HSE06 run on cubic CaF2, lithium on the calcium site (remark: this charge state isn't settled) finished: dNN(Li–F) at q = +2 = 1.94 angstrom, displacement of Li from the lattice site in charge state +2 = 0.60 angstrom